CuAu-ordered Al0.5In0.5As, (001) plane strained biaxially by +2.4%, remaining dimensions unchanged by HSE06@PBE → calculated smallest direct gap 1.091 eV
LuTaO4 in P-4m2, pressure: 2.5 GPa by LAK → calculated smallest direct gap 3.574 eV